Calculated properties

r²SCAN run on amorphous indium-gallium oxide (2:1 In:Ga), O atom (bonded to 2 In and 2 Ga; 2.89 Å from the defect) at an O vacancy holding two H (charge +2; as one H on metal and a hydroxyl; the missing O was bonded to 1 In and 2 Ga; nearest metals Ga at 1.8 Å, Ga at 2.0 Å, In at 2.6 Å, In at 3.3 Å and In at 3.3 Å) (remark: not checked against measurements; a learned potential made the glass; includes a lasting rearrangement of the glass; without the cell's charged background, about 0.2 eV higher per unit of positive charge; with the core hole its sign may differ) finished: initial-state O 1s core-level shift (CLS) from the mean O binding energy in the defect-free film = 1.05 eV, O 1s binding energy shift in the initial-state approximation, relative to the same atom without the defect = 0.57 eV
BEEF-vdW on rev-vdW-DF2 geometries run on unmodified TiC (100) surface, ordered monolayer of the thiol C12H26S (R-SH → RS* + ½ H2, R = dodecyl), surface density 3.57 molecules per nm², 1 in each cell (remark: not checked against measurements) finished: reaction energy per molecule relative to the uncoated surface and gas-phase molecules (negative = favorable) = -1.22 eV, bare-substrate work function = 4.66 eV
HSE06 run on N vacancy near the interface of a SiO₂ layer on top of Si₃N₄, depth in a-Si₃N₄ = 0.7 Å, relative to interface 1 (remark: one site in one model; a metastable level; this method missed its lab check) finished: (0/-1) charge transition level above the VBM of amorphous Si₃N₄ = 2.78 eV
LAK on r²SCAN geometries run on amorphous gallium-zinc oxide (5:1 Ga:Zn), Ga atom (neighbours O at 1.87, 1.87, 1.91 and 1.97 Å; nearest metal Ga at 2.69 Å; 4.82 Å from the defect) at an O vacancy holding one H (charge 0; as H on metal; the missing O was bonded to 3 Ga; nearest metals Ga at 1.5 Å, Ga at 2.9 Å, Ga at 3.1 Å, Ga at 3.2 Å and Ga at 3.3 Å) (remark: not checked against measurements; a learned potential made the glass; the isotropic part lacks core polarization; this form is never the stable one in HSE06) finished: ⁶⁹Ga isotropic hyperfine coupling constant = 609 MHz, smallest-magnitude ⁶⁹Ga A-tensor principal value = 571 MHz, intermediate-magnitude principal component of the gallium-69 hyperfine interaction = 575 MHz, gallium-69 principal hyperfine parameter A of largest magnitude = 681 MHz